Simulation summary

At the r2SCAN level, Cu8Au4Ge (space group Pmm2) shows an energy of formation of 0.05 eV/atom.
According to r2SCAN, monoclinic AlLiO8Se2 (space group C2/m, no. 12) has an energy of formation of -1.45 eV/atom.
At the r²SCAN+U+rVV10 level, monoclinic BiCl6CuK (space group C2, no. 5) shows an energy of formation of -1.24 eV/atom.
At the r2SCAN level, tetragonal AgAl4Ba2Ga3 (space group P-4m2, no. 115) shows an energy of formation of -0.38 eV/atom.